Relaxed structures from a DFT study of Ru(CH2CHCH2)2(cod) adsorbed on Ru(0001) precovered with 7.5 CO per nm²

They can include metastable forms and reference structures, such as a clean host or a free molecule. Learned potentials proposed many of the starting structures, and made any amorphous part.

A slab (C26H22O12Ru101), relaxed in rev-vdW-DF2 with the first 50 atoms held:
161
Lattice="13.5531 0 0 -6.7765 11.7373 0 0 0 27.5" pbc="T T F"
Ru 0 1.565 6
Ru 2.711 1.565 6
Ru 5.421 1.565 6
Ru 8.132 1.565 6
Ru 10.842 1.565 6
Ru -1.355 3.912 6
Ru 1.355 3.912 6
Ru 4.066 3.912 6
Ru 6.777 3.912 6
Ru 9.487 3.912 6
Ru -2.711 6.26 6
Ru 0 6.26 6
Ru 2.711 6.26 6
Ru 5.421 6.26 6
Ru 8.132 6.26 6
Ru -4.066 8.607 6
Ru -1.355 8.607 6
Ru 1.355 8.607 6
Ru 4.066 8.607 6
Ru 6.776 8.607 6
Ru -5.421 10.955 6
Ru -2.711 10.955 6
Ru 0 10.955 6
Ru 2.711 10.955 6
Ru 5.421 10.955 6
Ru 1.355 0.782 8.138
Ru 4.066 0.782 8.138
Ru 6.777 0.782 8.138
Ru 9.487 0.782 8.138
Ru 12.198 0.782 8.138
Ru 0 3.13 8.138
Ru 2.711 3.13 8.138
Ru 5.421 3.13 8.138
Ru 8.132 3.13 8.138
Ru 10.843 3.13 8.138
Ru -1.355 5.477 8.138
Ru 1.355 5.477 8.138
Ru 4.066 5.477 8.138
Ru 6.777 5.477 8.138
Ru 9.487 5.477 8.138
Ru -2.711 7.825 8.138
Ru 0 7.825 8.138
Ru 2.711 7.825 8.138
Ru 5.421 7.825 8.138
Ru 8.132 7.825 8.138
Ru -4.066 10.172 8.138
Ru -1.355 10.172 8.138
Ru 1.355 10.172 8.138
Ru 4.066 10.172 8.138
Ru 6.777 10.172 8.138
Ru 10.851 1.573 10.24
Ru -1.36 3.912 10.248
Ru 5.414 6.267 10.236
Ru 8.136 6.262 10.24
Ru 1.346 8.596 10.244
Ru 2.72 10.947 10.243
Ru 0.008 1.541 10.256
Ru 2.714 1.579 10.257
Ru 5.426 1.568 10.277
Ru 8.127 1.564 10.259
Ru 1.365 3.901 10.257
Ru 4.063 3.913 10.276
Ru 6.789 3.904 10.26
Ru 9.489 3.905 10.256
Ru -2.703 6.26 10.253
Ru 0.008 6.276 10.26
Ru 2.717 6.255 10.255
Ru -4.078 8.616 10.26
Ru -1.336 8.607 10.274
Ru 4.092 8.627 10.264
Ru 6.779 8.599 10.26
Ru -5.422 10.95 10.261
Ru -2.698 10.95 10.256
Ru -0.002 10.955 10.26
Ru 5.411 10.958 10.291
Ru 1.366 0.782 12.323
Ru 4.081 0.785 12.333
Ru 6.787 0.816 12.316
Ru 5.437 3.103 12.327
Ru -1.34 5.433 12.338
Ru -4.058 10.228 12.343
Ru 9.479 0.792 12.413
Ru 12.203 0.801 12.37
Ru -0.029 3.086 12.436
Ru 2.742 3.124 12.379
Ru 8.111 3.112 12.372
Ru 10.854 3.132 12.37
Ru 1.385 5.439 12.435
Ru 6.736 5.446 12.406
Ru 4.08 5.455 12.371
Ru 9.501 5.503 12.436
Ru -2.751 7.803 12.403
Ru 2.767 7.842 12.415
Ru 5.415 7.785 12.367
Ru 8.16 7.808 12.414
Ru -1.376 10.185 12.404
Ru 1.352 10.168 12.422
Ru 4.032 10.172 12.377
Ru 6.781 10.166 12.45
Ru 0.017 7.795 12.47
C 9.595 4.051 13.845
C -1.43 8.438 13.832
C 6.895 8.596 13.843
C 5.442 11.009 13.796
C 2.674 4.772 13.881
C 0.145 6.158 13.864
C -4.028 7.002 13.944
C -2.771 11.208 14.216
H 4.092 0.599 14.336
C 9.515 0.918 14.306
C -0.286 2.874 14.296
C 6.62 5.414 14.299
C 3.116 7.865 14.282
C 1.177 10.156 14.301
H -1.835 10.707 14.536
H 1.622 0.803 14.657
C -4.021 10.66 14.755
H 3.043 2.148 14.904
H 5.16 3.018 14.869
O 9.513 3.871 15.017
O -0.108 6.026 15.017
O 6.754 8.506 15.024
O -1.398 8.57 15.02
H -4.079 9.59 14.973
O 5.256 11.041 14.977
O 2.827 4.763 15.06
O -4.046 7.055 15.129
H 6.33 1.061 15.213
C -5.056 11.558 15.164
O -0.419 2.746 15.441
O 3.311 7.867 15.422
O 9.524 0.983 15.458
O 6.578 5.399 15.454
O 1.064 10.164 15.454
H -6.001 11.145 15.52
C 3.535 2.084 15.888
C 4.959 2.605 15.882
C 6.011 1.518 16.172
H 6.932 1.967 16.591
H 5.058 3.463 16.561
Ru -3.422 11.714 16.59
H 1.594 2.102 16.777
H -2.794 8.84 16.81
C 2.666 2.065 16.989
H -5.158 9.537 16.974
H -0.743 11.202 16.992
C 5.515 0.424 17.086
C -3.058 9.656 17.483
C -4.406 10.035 17.596
C 4.773 0.651 18.249
H -5.781 11.593 18.192
H -2.356 9.825 18.3
C -4.751 11.236 18.276
C 3.053 2.532 18.367
H 3.017 3.638 18.387
H 5.222 2.741 18.488
C 4.444 2.029 18.797
H -2.006 11.59 18.993
H 2.292 2.19 19.083
H -4.249 11.505 19.206
H 4.491 1.991 19.895

A slab (C26H22O12Ru101), relaxed in rev-vdW-DF2 with the first 50 atoms held:
161
Lattice="13.5531 0 0 -6.7765 11.7373 0 0 0 27.5" pbc="T T F"
Ru 0 1.565 6
Ru 2.711 1.565 6
Ru 5.421 1.565 6
Ru 8.132 1.565 6
Ru 10.842 1.565 6
Ru -1.355 3.912 6
Ru 1.355 3.912 6
Ru 4.066 3.912 6
Ru 6.777 3.912 6
Ru 9.487 3.912 6
Ru -2.711 6.26 6
Ru 0 6.26 6
Ru 2.711 6.26 6
Ru 5.421 6.26 6
Ru 8.132 6.26 6
Ru -4.066 8.607 6
Ru -1.355 8.607 6
Ru 1.355 8.607 6
Ru 4.066 8.607 6
Ru 6.776 8.607 6
Ru -5.421 10.955 6
Ru -2.711 10.955 6
Ru 0 10.955 6
Ru 2.711 10.955 6
Ru 5.421 10.955 6
Ru 1.355 0.782 8.138
Ru 4.066 0.782 8.138
Ru 6.777 0.782 8.138
Ru 9.487 0.782 8.138
Ru 12.198 0.782 8.138
Ru 0 3.13 8.138
Ru 2.711 3.13 8.138
Ru 5.421 3.13 8.138
Ru 8.132 3.13 8.138
Ru 10.843 3.13 8.138
Ru -1.355 5.477 8.138
Ru 1.355 5.477 8.138
Ru 4.066 5.477 8.138
Ru 6.777 5.477 8.138
Ru 9.487 5.477 8.138
Ru -2.711 7.825 8.138
Ru 0 7.825 8.138
Ru 2.711 7.825 8.138
Ru 5.421 7.825 8.138
Ru 8.132 7.825 8.138
Ru -4.066 10.172 8.138
Ru -1.355 10.172 8.138
Ru 1.355 10.172 8.138
Ru 4.066 10.172 8.138
Ru 6.777 10.172 8.138
Ru 10.841 1.569 10.229
Ru 1.377 3.911 10.249
Ru 6.764 3.912 10.226
Ru 0.004 6.252 10.233
Ru 5.426 6.268 10.248
Ru 8.125 6.265 10.225
Ru -1.347 8.617 10.233
Ru -0.009 10.96 10.247
Ru 2.718 10.954 10.228
Ru 0.008 1.558 10.264
Ru 2.706 1.576 10.289
Ru 5.433 1.577 10.279
Ru 8.141 1.559 10.285
Ru -1.349 3.916 10.271
Ru 4.06 3.896 10.254
Ru 9.485 3.912 10.279
Ru -2.7 6.262 10.284
Ru 2.717 6.272 10.252
Ru -4.067 8.606 10.286
Ru 1.373 8.595 10.252
Ru 4.06 8.597 10.307
Ru 6.761 8.603 10.263
Ru -5.416 10.948 10.28
Ru 5.416 10.94 10.254
Ru -2.706 10.959 10.257
Ru 4.088 0.778 12.332
Ru 6.768 0.79 12.322
Ru 2.746 3.132 12.334
Ru 5.429 3.11 12.322
Ru -1.363 10.188 12.311
Ru 12.189 0.738 12.413
Ru 1.354 0.762 12.353
Ru 9.497 0.805 12.381
Ru 0.019 3.108 12.422
Ru 8.114 3.095 12.393
Ru 10.857 3.148 12.374
Ru 6.823 5.43 12.398
Ru -1.348 5.466 12.364
Ru 1.359 5.476 12.424
Ru 4.091 5.46 12.418
Ru 9.526 5.479 12.394
Ru -2.712 7.822 12.37
Ru -0.038 7.832 12.416
Ru 2.7 7.815 12.387
Ru -4.023 10.223 12.367
Ru 1.349 10.202 12.406
Ru 4.043 10.195 12.379
Ru 6.795 10.2 12.354
Ru 5.432 7.817 12.481
Ru 8.171 7.812 12.456
C 6.863 8.583 13.832
C 4.017 8.665 13.815
C 8.916 2.052 13.938
C 10.773 4.712 13.854
C -4.028 7.567 13.948
C 11.762 0.309 14.211
C 7.271 5.2 14.229
C -0.508 7.993 14.24
C -2.897 11.157 14.233
H 4.187 0.515 14.323
C -0.18 2.92 14.286
C 4.249 5.527 14.301
C 1.28 5.555 14.312
C 1.401 10.453 14.283
H 1.728 1.197 14.462
H -2.094 10.471 14.565
H 3.265 2.383 14.702
H 5.5 2.932 14.73
C -4.25 10.879 14.707
C 1.607 0.209 14.958
O -2.692 4.707 15.037
O 3.877 8.657 15
O 6.843 8.891 14.991
H -4.514 9.864 15.006
O 9.005 2.05 15.118
O -3.907 7.551 15.129
H 6.303 0.82 15.162
O 11.596 0.116 15.346
H -6.174 11.701 15.301
O -0.296 2.818 15.436
O 7.488 5.104 15.364
O -0.76 8.122 15.368
O 1.411 10.59 15.433
O 1.236 5.583 15.468
O 4.321 5.575 15.455
C 3.708 2.295 15.715
C 5.196 2.587 15.748
C 6.047 1.358 16.097
H 5.414 3.439 16.406
Ru 3.191 0.273 16.508
H 7.022 1.661 16.519
H 1.769 2.642 16.549
C 2.819 2.464 16.789
H -3.362 9.103 16.869
H -5.618 10.117 16.937
C 5.359 0.399 17.034
H -1.029 11.111 17.016
C -3.528 9.98 17.498
C -4.82 10.539 17.555
H 0.798 0.561 18.038
H 3.384 4.033 18.123
C 1.766 0.069 18.172
C 4.633 0.799 18.167
C 3.243 2.936 18.154
H 5.415 2.799 18.344
H -2.837 10.08 18.334
C 4.522 2.236 18.651
H 2.419 2.755 18.86
H 4.505 0.052 18.952
H 2.277 0.313 19.103
H 4.53 2.237 19.751

A slab (C26H22O12Ru101), relaxed in rev-vdW-DF2 with the first 50 atoms held:
161
Lattice="13.5531 0 0 -6.7765 11.7373 0 0 0 27.5" pbc="T T F"
Ru 0 1.565 6
Ru 2.711 1.565 6
Ru 5.421 1.565 6
Ru 8.132 1.565 6
Ru 10.842 1.565 6
Ru -1.355 3.912 6
Ru 1.355 3.912 6
Ru 4.066 3.912 6
Ru 6.777 3.912 6
Ru 9.487 3.912 6
Ru -2.711 6.26 6
Ru 0 6.26 6
Ru 2.711 6.26 6
Ru 5.421 6.26 6
Ru 8.132 6.26 6
Ru -4.066 8.607 6
Ru -1.355 8.607 6
Ru 1.355 8.607 6
Ru 4.066 8.607 6
Ru 6.776 8.607 6
Ru -5.421 10.955 6
Ru -2.711 10.955 6
Ru 0 10.955 6
Ru 2.711 10.955 6
Ru 5.421 10.955 6
Ru 1.355 0.782 8.138
Ru 4.066 0.782 8.138
Ru 6.777 0.782 8.138
Ru 9.487 0.782 8.138
Ru 12.198 0.782 8.138
Ru 0 3.13 8.138
Ru 2.711 3.13 8.138
Ru 5.421 3.13 8.138
Ru 8.132 3.13 8.138
Ru 10.843 3.13 8.138
Ru -1.355 5.477 8.138
Ru 1.355 5.477 8.138
Ru 4.066 5.477 8.138
Ru 6.777 5.477 8.138
Ru 9.487 5.477 8.138
Ru -2.711 7.825 8.138
Ru 0 7.825 8.138
Ru 2.711 7.825 8.138
Ru 5.421 7.825 8.138
Ru 8.132 7.825 8.138
Ru -4.066 10.172 8.138
Ru -1.355 10.172 8.138
Ru 1.355 10.172 8.138
Ru 4.066 10.172 8.138
Ru 6.777 10.172 8.138
Ru -0.014 1.552 10.241
Ru 2.717 1.571 10.245
Ru 5.438 1.565 10.234
Ru -1.36 3.918 10.247
Ru 1.377 3.921 10.247
Ru -0.006 6.249 10.234
Ru 5.432 6.253 10.248
Ru 8.13 6.255 10.22
Ru 5.422 10.969 10.242
Ru 8.136 1.549 10.264
Ru 10.859 1.562 10.251
Ru 4.064 3.907 10.292
Ru 6.77 3.926 10.267
Ru 9.492 3.909 10.252
Ru -2.711 6.266 10.282
Ru 2.708 6.266 10.255
Ru -4.063 8.606 10.285
Ru -1.342 8.62 10.278
Ru 1.355 8.601 10.271
Ru 4.055 8.61 10.258
Ru 6.774 8.61 10.257
Ru -5.41 10.949 10.256
Ru -2.717 10.95 10.258
Ru -0.014 10.956 10.275
Ru 2.73 10.961 10.295
Ru 6.813 0.77 12.315
Ru 2.689 3.114 12.32
Ru -1.333 5.47 12.338
Ru 0.04 7.784 12.309
Ru 2.693 7.868 12.336
Ru -4.076 10.177 12.345
Ru 1.395 10.191 12.31
Ru 1.376 0.792 12.405
Ru 4.101 0.815 12.421
Ru 9.442 0.769 12.363
Ru 0.031 3.149 12.406
Ru 5.444 3.138 12.363
Ru 8.11 3.084 12.41
Ru 10.851 3.156 12.441
Ru 1.369 5.473 12.378
Ru 6.761 5.461 12.414
Ru 9.508 5.46 12.425
Ru -2.654 7.846 12.37
Ru 5.375 7.817 12.401
Ru 8.134 7.839 12.423
Ru 4.028 10.127 12.368
Ru -1.337 10.168 12.377
Ru 6.804 10.153 12.44
Ru 12.195 0.775 12.479
Ru 4.078 5.448 12.488
C 10.917 1.675 13.871
C 5.403 4.702 13.92
C 10.676 4.687 13.919
C 8.245 6.309 13.872
C 7.985 9.24 13.92
C 5.498 10.929 13.852
C 2.664 5.338 13.968
C 4.389 1.214 14.239
C 1.424 0.698 14.3
C 7.966 2.878 14.296
C 0.062 3.378 14.288
C 5.229 7.734 14.296
H -1.629 7.287 14.466
H 0.299 7.42 14.578
H 0.05 9.542 14.553
C -0.882 10.107 14.623
C -2.388 8.031 14.74
C -2.159 9.45 14.704
H 2.398 8.293 14.9
H -3.021 10.09 14.919
O 10.678 1.557 15.03
H -3.365 7.66 15.049
O 5.266 10.764 15.008
H -0.803 11.136 14.968
O 5.463 4.545 15.091
O -2.681 4.791 15.086
O 2.583 5.261 15.146
O 8.172 6.268 15.06
O 8.15 9.351 15.093
O 4.545 1.398 15.379
O 7.881 2.755 15.441
O 0.066 3.498 15.438
O 5.166 7.686 15.448
O 1.457 0.623 15.453
C 0.529 7.58 15.664
H 1.812 10.373 15.737
C 1.895 8.2 15.887
H -0.838 5.988 16.121
C -0.132 6.707 16.547
H 2.531 7.517 16.467
C 1.819 9.6 16.526
Ru -1.133 8.685 16.57
H -3.929 8.915 16.845
H 2.731 9.806 17.118
H -2.782 11.07 17.157
C 0.597 9.775 17.399
C -3.085 8.972 17.537
H 0.287 10.815 17.55
H -2.959 6.822 17.702
C -2.413 10.194 17.695
H 1.202 5.565 17.767
C 0.412 6.327 17.899
C -2.502 7.764 18.019
C 0.175 8.825 18.352
H -0.393 5.84 18.47
H 2.01 7.702 18.47
H -1.84 10.418 18.595
C 0.94 7.547 18.674
H -2.028 7.731 19.001
H -0.425 9.206 19.182
H 0.866 7.354 19.754

A slab (C26H22O12Ru101), relaxed in rev-vdW-DF2 with the first 50 atoms held:
161
Lattice="13.5531 0 0 -6.7765 11.7373 0 0 0 27.5" pbc="T T F"
Ru 0 1.565 6
Ru 2.711 1.565 6
Ru 5.421 1.565 6
Ru 8.132 1.565 6
Ru 10.842 1.565 6
Ru -1.355 3.912 6
Ru 1.355 3.912 6
Ru 4.066 3.912 6
Ru 6.777 3.912 6
Ru 9.487 3.912 6
Ru -2.711 6.26 6
Ru 0 6.26 6
Ru 2.711 6.26 6
Ru 5.421 6.26 6
Ru 8.132 6.26 6
Ru -4.066 8.607 6
Ru -1.355 8.607 6
Ru 1.355 8.607 6
Ru 4.066 8.607 6
Ru 6.776 8.607 6
Ru -5.421 10.955 6
Ru -2.711 10.955 6
Ru 0 10.955 6
Ru 2.711 10.955 6
Ru 5.421 10.955 6
Ru 1.355 0.782 8.138
Ru 4.066 0.782 8.138
Ru 6.777 0.782 8.138
Ru 9.487 0.782 8.138
Ru 12.198 0.782 8.138
Ru 0 3.13 8.138
Ru 2.711 3.13 8.138
Ru 5.421 3.13 8.138
Ru 8.132 3.13 8.138
Ru 10.843 3.13 8.138
Ru -1.355 5.477 8.138
Ru 1.355 5.477 8.138
Ru 4.066 5.477 8.138
Ru 6.777 5.477 8.138
Ru 9.487 5.477 8.138
Ru -2.711 7.825 8.138
Ru 0 7.825 8.138
Ru 2.711 7.825 8.138
Ru 5.421 7.825 8.138
Ru 8.132 7.825 8.138
Ru -4.066 10.172 8.138
Ru -1.355 10.172 8.138
Ru 1.355 10.172 8.138
Ru 4.066 10.172 8.138
Ru 6.777 10.172 8.138
Ru -0.012 1.556 10.242
Ru 2.719 1.579 10.244
Ru 5.44 1.56 10.225
Ru -1.353 3.921 10.249
Ru 1.374 3.913 10.245
Ru 2.716 6.279 10.23
Ru 8.13 6.259 10.231
Ru 5.424 10.971 10.246
Ru 8.135 1.554 10.265
Ru 10.859 1.564 10.251
Ru 4.059 3.909 10.299
Ru 6.773 3.922 10.262
Ru 9.494 3.907 10.257
Ru -2.709 6.266 10.291
Ru -0.005 6.254 10.251
Ru 5.427 6.25 10.263
Ru -4.061 8.605 10.282
Ru -1.338 8.618 10.284
Ru 1.358 8.6 10.264
Ru 4.057 8.614 10.263
Ru 6.775 8.613 10.257
Ru -5.41 10.948 10.254
Ru -2.715 10.95 10.26
Ru -0.01 10.957 10.273
Ru 2.73 10.964 10.295
Ru 6.819 0.775 12.315
Ru 2.694 3.115 12.323
Ru -1.338 5.474 12.347
Ru 0.039 7.795 12.312
Ru 2.705 7.861 12.323
Ru -4.071 10.18 12.338
Ru 1.394 10.191 12.31
Ru 1.384 0.79 12.408
Ru 4.104 0.82 12.403
Ru 9.438 0.769 12.366
Ru 0.027 3.138 12.405
Ru 8.104 3.099 12.414
Ru 5.441 3.153 12.385
Ru 10.854 3.16 12.447
Ru 1.406 5.489 12.414
Ru 4.1 5.472 12.389
Ru 6.783 5.476 12.379
Ru 9.518 5.464 12.432
Ru 5.378 7.809 12.417
Ru 8.138 7.846 12.428
Ru -2.652 7.852 12.377
Ru 4.029 10.13 12.366
Ru -1.332 10.175 12.373
Ru 6.809 10.158 12.443
Ru 12.197 0.778 12.482
C 10.863 1.655 13.856
C 5.089 4.495 13.919
C 10.675 4.684 13.929
C 8.259 6.329 13.858
C 7.925 9.22 13.935
C 5.503 10.928 13.852
C 4.43 1.266 14.21
C 1.997 5.405 14.212
C 1.486 0.663 14.296
C 7.891 2.921 14.296
C -0.041 3.228 14.299
C 5.173 7.692 14.302
H -1.652 7.319 14.536
H 0.008 9.568 14.565
C -0.922 10.136 14.628
H 0.252 7.49 14.736
C -2.201 9.481 14.704
C -2.42 8.062 14.775
H -3.07 10.125 14.877
H -0.843 11.173 14.946
O 10.615 1.534 15.014
O 8.103 6.232 15.036
O 5.257 10.763 15.005
O 5.154 4.521 15.099
O -2.675 4.796 15.094
H -3.403 7.694 15.07
H 2.344 8.383 15.071
O 8.08 9.322 15.109
O 2.274 5.317 15.339
O 1.55 0.566 15.447
O 4.587 1.449 15.351
O 7.771 2.816 15.44
O -0.093 3.284 15.452
O 5.076 7.626 15.451
C 0.458 7.692 15.812
H 1.718 10.499 15.789
C 1.815 8.335 16.043
H -0.907 6.109 16.314
Ru -1.236 8.82 16.624
C 1.708 9.764 16.613
C -0.219 6.857 16.722
H 2.435 7.689 16.68
H -4.036 9.03 16.822
H -2.93 11.214 17.052
H 2.6 10.006 17.222
C 0.461 9.971 17.441
C -3.213 9.134 17.532
H 0.136 11.013 17.53
C -2.561 10.371 17.642
H -3.068 6.998 17.811
H 1.094 5.794 18.037
C 0.291 6.552 18.106
C -2.628 7.96 18.09
C 0.022 9.067 18.431
H -2.01 10.65 18.54
H -0.523 6.084 18.68
H 1.861 7.968 18.655
C 0.787 7.814 18.836
H -2.18 7.981 19.084
H -0.602 9.484 19.225
H 0.683 7.671 19.921

A slab (C26H22O12Ru101), relaxed in rev-vdW-DF2 with the first 50 atoms held:
161
Lattice="13.5531 0 0 -6.7765 11.7373 0 0 0 27.5" pbc="T T F"
Ru 0 1.565 6
Ru 2.711 1.565 6
Ru 5.421 1.565 6
Ru 8.132 1.565 6
Ru 10.842 1.565 6
Ru -1.355 3.912 6
Ru 1.355 3.912 6
Ru 4.066 3.912 6
Ru 6.777 3.912 6
Ru 9.487 3.912 6
Ru -2.711 6.26 6
Ru 0 6.26 6
Ru 2.711 6.26 6
Ru 5.421 6.26 6
Ru 8.132 6.26 6
Ru -4.066 8.607 6
Ru -1.355 8.607 6
Ru 1.355 8.607 6
Ru 4.066 8.607 6
Ru 6.776 8.607 6
Ru -5.421 10.955 6
Ru -2.711 10.955 6
Ru 0 10.955 6
Ru 2.711 10.955 6
Ru 5.421 10.955 6
Ru 1.355 0.782 8.138
Ru 4.066 0.782 8.138
Ru 6.777 0.782 8.138
Ru 9.487 0.782 8.138
Ru 12.198 0.782 8.138
Ru 0 3.13 8.138
Ru 2.711 3.13 8.138
Ru 5.421 3.13 8.138
Ru 8.132 3.13 8.138
Ru 10.843 3.13 8.138
Ru -1.355 5.477 8.138
Ru 1.355 5.477 8.138
Ru 4.066 5.477 8.138
Ru 6.777 5.477 8.138
Ru 9.487 5.477 8.138
Ru -2.711 7.825 8.138
Ru 0 7.825 8.138
Ru 2.711 7.825 8.138
Ru 5.421 7.825 8.138
Ru 8.132 7.825 8.138
Ru -4.066 10.172 8.138
Ru -1.355 10.172 8.138
Ru 1.355 10.172 8.138
Ru 4.066 10.172 8.138
Ru 6.777 10.172 8.138
Ru 1.388 3.919 10.236
Ru -4.068 8.591 10.247
Ru 4.073 8.589 10.224
Ru 2.72 10.969 10.247
Ru 0.007 1.554 10.269
Ru 2.697 1.563 10.252
Ru 5.439 1.571 10.263
Ru 8.141 1.557 10.267
Ru 10.841 1.581 10.276
Ru -1.369 3.906 10.252
Ru 4.061 3.892 10.259
Ru 6.767 3.929 10.251
Ru 9.498 3.904 10.254
Ru -2.698 6.263 10.26
Ru 0.009 6.253 10.293
Ru 2.705 6.266 10.285
Ru 5.438 6.27 10.267
Ru 8.122 6.256 10.258
Ru -1.352 8.623 10.255
Ru 1.371 8.604 10.26
Ru 6.792 8.607 10.265
Ru 5.427 10.95 10.26
Ru -5.416 10.964 10.266
Ru -2.695 10.952 10.253
Ru -0.013 10.955 10.272
Ru 6.782 0.785 12.318
Ru 2.723 3.13 12.318
Ru 5.423 3.141 12.311
Ru -1.365 5.482 12.319
Ru 6.778 5.462 12.316
Ru -2.681 7.809 12.319
Ru -1.353 10.144 12.328
Ru 1.365 0.783 12.358
Ru 4.092 0.808 12.439
Ru 9.481 0.776 12.381
Ru 12.233 0.766 12.447
Ru 8.102 3.12 12.428
Ru 10.857 3.146 12.39
Ru 0.041 3.17 12.417
Ru 1.347 5.488 12.389
Ru 4.111 5.46 12.446
Ru 9.509 5.489 12.438
Ru -0.016 7.817 12.384
Ru 2.718 7.825 12.373
Ru 5.409 7.807 12.37
Ru 8.161 7.805 12.38
Ru -4.011 10.148 12.414
Ru 4.032 10.135 12.391
Ru 1.329 10.213 12.436
Ru 6.782 10.187 12.453
C 10.926 1.562 13.818
C 1.397 7.028 13.817
C 6.805 8.616 13.806
C 6.665 11.658 13.944
C 0.864 10.497 14.246
C 4.304 1.116 14.294
C 7.81 2.886 14.288
C 0.303 3.183 14.292
C 4.188 5.391 14.335
C 9.45 5.552 14.318
C 3.888 9.944 14.281
C -3.971 10.143 14.308
O 10.747 1.647 14.995
O 1.448 7.104 15.007
O 6.789 8.412 14.982
O 0.067 0.024 15.108
O 4.43 1.285 15.435
O 7.642 2.748 15.425
O 0.459 3.134 15.438
O 3.827 9.851 15.43
O 0.613 10.651 15.372
O 4.227 5.353 15.492
O 9.39 5.571 15.477
O -3.985 10.168 15.463
H -1.67 6.877 15.757
H -0.751 8.466 15.821
C -1.447 7.788 16.318
H 0.367 5.724 16.45
H -1.963 5.202 16.701
C -2.377 8.338 17.23
C 0.034 5.367 17.425
H 1.619 8.194 17.388
H -2.336 9.409 17.442
C -1.324 5.063 17.576
H -3.523 6.552 17.739
H -0.194 9.792 17.791
H 1.353 3.783 18.011
H 2.047 5.4 18.108
C -3.15 7.518 18.078
H 10.812 3.576 18.171
C 1.129 4.825 18.308
C 1.097 8.16 18.346
Ru -0.94 7.142 18.396
C -1.881 4.104 18.61
C 0.064 9.088 18.587
H -1.134 3.328 18.835
H -3.724 7.993 18.876
H 1.646 7.705 19.17
C -0.806 8.936 19.694
C 0.787 4.898 19.81
H 10.171 5.132 19.795
H -1.68 9.59 19.752
C -2.332 4.819 19.901
H 0.306 3.966 20.142
C -1.505 6.039 20.233
C -0.098 6.086 20.164
H 1.723 4.972 20.384
H -0.422 8.612 20.663
H -2.311 4.114 20.755
H 0.392 6.831 20.797
H -1.996 6.746 20.909
